3C-silicon carbide in F-43m, no. 216, aluminum on the carbon site (Al_C), charge +3, 2 unpaired electrons, Al relaxed off the site, like an interstitial beside a vacancy, no free-carrier scattering by r2SCAN + T-matrix and Boltzmann transport (remark: this method missed its lab check on dopants that give free carriers; the defect's scattering is probably a little low; leaves out scattering by the defect's spin or reorientation; may not be converged in the phonon mesh; rough, as it's largely extrapolated to long waves) => phononic thermal conductivity at room temperature with 1 × 10²¹ defects per cubic centimetre 65.2 W/m-K
rhombohedral indium gallium zinc oxide in R3m, no. 160, interstitial iron atom (Fe_i), ordered model, charge +3, 5 unpaired electrons, no free-carrier scattering, 1e20 defects/cm³, averaged over directions by r2SCAN + T-matrix and Boltzmann transport (remark: this method missed its lab check on dopants that give free carriers; the defect's scattering is probably a little low; leaves out scattering by the defect's spin or reorientation; the real, disordered material conducts heat much less well) => κ_lat at room temperature with boundary scattering (L = 20 nm) 4.19 W/m-K, κ_lat at room temperature with boundary scattering (L = 100 nm) 6.46 W/m-K, κ_lat at room temperature with boundary scattering (L = 1000 nm) 10.7 W/m-K